In$_{4}$GaP$_{2}$Sb$_{3}$ (No. 1), Zn substituting for In (site 1 of 4), 1 in 16 by DFT-PBEsol → theoretical ε(lowest unoccupied) − ε(highest occupied) 0.000 eV
tantalum monoarsenide (No. 109), Nb substituting for As, 1 in 18 by hybrid DFT (HSE06) → theoretical ε(lowest unoccupied) − ε(highest occupied) 0.000 eV
LaCuW$_{2}$O$_{8}$ (No. 2), F substituting for O (site 7 of 8), 1 in 16 by DFT-PBEsol → theoretical ε(lowest unoccupied) − ε(highest occupied) 0.149 eV
Rb5Co2O4 (P-1), Fe substituting for Co (3-fold site), 1 in 8 by r²SCAN0 → theoretical ε(lowest unoccupied) − ε(highest occupied) 3.311 eV, net magnetic moment of the simulation cell (spin only) 21 μ_B, maximum site-projected spin moment 3.364 μ_B
lead diselenide (No. 140), C substituting for Se, 25% C by hybrid DFT (HSE06) (remark: doubtful: the cell isn't fully relaxed) → theoretical ε(lowest unoccupied) − ε(highest occupied) 0.153 eV
Hg2SeTe (R3m) by SCAN → theoretical ε(lowest unoccupied) − ε(highest occupied) 0.000 eV
Ge5Si5C2 (P3m1) by DFT (LDA) → theoretical ε(lowest unoccupied) − ε(highest occupied) 0.000 eV
Cd$_{2}$HgZnTe$_{4}$ (No. 38), Bi substituting for Te (next to 2 Cd and 2 Hg), 1 in 16 by DFT (r2SCAN) → theoretical ε(lowest unoccupied) − ε(highest occupied) 0.000 eV
HgZnTe$_{2}$ (No. 3), In substituting for Hg (site 1 of 2), 1 in 6 by vdW-DF2 → theoretical ε(lowest unoccupied) − ε(highest occupied) 0.000 eV
La$_{5}$Ru$_{3}$Ga$_{2}$ (No. 199) by hybrid DFT (HSE06) → theoretical ε(lowest unoccupied) − ε(highest occupied) 0.000 eV
Pb$_{4}$Cd$_{2}$Sn$_{2}$AsTe$_{7}$ (No. 1), close pair by DFT (r2SCAN) → theoretical ε(lowest unoccupied) − ε(highest occupied) 0.000 eV
SbTe (P-3m1), Mo substituting for Sb (site 1 of 3), 1 in 18 by r²SCAN+rVV10 → theoretical ε(lowest unoccupied) − ε(highest occupied) 0.024 eV
AlIn$_{8}$As$_{9}$ (No. 160), far pair by WC → theoretical ε(lowest unoccupied) − ε(highest occupied) 0.000 eV
Ba2Cd2As3 (C2/m), Zn substituting for Cd (site 2 of 2), 1 in 12 by N12 → theoretical ε(lowest unoccupied) − ε(highest occupied) 0.022 eV
Cs$_{2}$RhF$_{4}$Cl$_{2}$ (No. 139) by HISS → theoretical ε(lowest unoccupied) − ε(highest occupied) 3.064 eV, maximum site-projected spin moment 0.745 μ_B
LiNbO3-type nickel titanium oxide, N substituting for O, 1 in 24 by DD-r²SCANH (remark: not the ground state) → theoretical ε(lowest unoccupied) − ε(highest occupied) 1.446 eV, net magnetic moment of the simulation cell (spin only) 15 μ_B, maximum site-projected spin moment 1.710 μ_B